Simulation summary

crystal; space group; functional; result
Ca2Rh4InAs3; P-4m2; r2SCAN; "unscreened plasma energy of free electrons 3.39 eV; least unscreened plasma energy over polarisations 2.98 eV; lowest plasmon 14.99 eV; plasmonic quality −ε1/ε2 at 633 nm 0.34; sunlight absorbed by an opaque piece 42 %; daylight through a 10 nm film 34 %"
Sr2Ga3Al4Ge; P-4m2; r2SCAN; theoretical band gap 0.00 eV